| Formula | Space group | Case | Theory | Remark | Result |
|---|---|---|---|---|---|
| Al<sub>2</sub>SbAs | #115 | 1 + 1 superlattice | RPBE+D3(BJ) | - | electron effective mass 0.12 m_e |
| AsSbSe<sub>2</sub>Te | - | 2D sheet, two layers, turned 180°, Se over Te | HSE03 | doubtful | ionization potential 5.32 eV |